DFT results

dissociation of SiHOCH(CH2N(CH3)2)(CH3)* into dmap* and SiH* on the Cu(111) surface, dmap: 1-dimethylamino-2-propoxide
functional: r²SCAN+rVV10//rev-vdW-DF2
remark: not checked against measurements
reaction energy with each species adsorbed separately: 0.46 eV